DFT results

Calculations on BiInSb₂Te₆ in C2 (Imm2 ordered phase, 42% dissimilar pairs) with HSE06 (remark: doubtful: it includes the strain energy of another functional's geometry) yield a ΔE relative to the Imm2 ordered structure (67% unlike pairs) of -2.565 meV/atom.